| Crystal | Symmetry | Case | Method | Result |
|---|---|---|---|---|
| BaLuHO2 | P31 | - | HSEsol | calculated E_gap 4.74 eV |
| triclinic Be3GeTe5 | No. 1 | - | DFT-HSE06 | calculated E_gap 1.14 eV |
| cubic LiHfIrSn | No. 216 | - | DFT-r2SCAN | shear elastic modulus 82.1 GPa; Young's modulus (Y) 210 GPa |
| rhombohedral CuPF6 | No. 148 | - | r2SCAN+rVV10 | mass per unit volume 3.88 g/cm³; cohesive energy E_c 4.01 eV/atom |
| MgTlAs | P21/m | - | DFT-r2SCAN | atomic volume 25.6 A^3/atom |
| tetragonal AlNb8B7O32 | No. 121 | - | r2SCANh | calculated E_gap 4.04 eV |
| chalcopyrite AgAlSe2 | - | - | derived from HSE06, and from the study of doping limits (r2SCAN, against HSE06's band edges) | doping-limit window width 1.68 eV |
| MoAlSiH | Pnma | - | DFT-r2SCAN | calculated E_gap 0.00 eV |
| tetragonal CsCuWTe4 | No. 82 | - | r2SCAN+rVV10 | calculated E_gap 0.88 eV |
| P20S3 | Pc | - | r2SCAN+rVV10 | interlayer sliding barrier 1.08 meV/Å^2 |
| triclinic Pa2GeO6 | No. 2 | - | DFT-r2SCAN | B_0 97 GPa |
| AlVO3 | R-3 | - | r2SCAN+U | calculated direct band gap 1.45 eV |
| orthorhombic LiCdAlTe3 | No. 21 | - | r2SCAN+rVV10 | shear elastic modulus 14 GPa; Young's modulus (Y) 38 GPa |
| CaBe2Sb2 | P-3m1 | - | r2SCAN+rVV10 | mass per unit volume 4.57 g/cm³; energy above the lowest-energy combination of other phases 43 meV atom⁻¹; cohesive energy E_c 3.51 eV/atom |
| BiTcO5 | P-1 | - | rev-vdW-DF2 | enthalpy of formation -1.46 eV/atom |
| hexagonal Mg2CdAs2 | No. 186 | spin-restricted | DFT-r2SCAN | calculated direct band gap 0.66 eV |